Within DFT (PBEsol), In at the [1-210](10-12) STGB in hcp Ru (tilt axis [1-210], boundary plane (10-12)) (area per solute atom of 0.69 nm²) (remark: the same calculation in r2SCAN missed its lab check) is found to have a min E<sub>seg</sub> vs. substitutional solute in bulk Ru (E<sub>seg</sub> < 0: segregation favored) of -0.70 eV.